Computed values

crystal	space group	theory	electron mass (in the ab plane) [m_e]	electron mass (along c) [m_e]
ZrMgSe2	P63/mmc	r2SCAN	1.1	0.37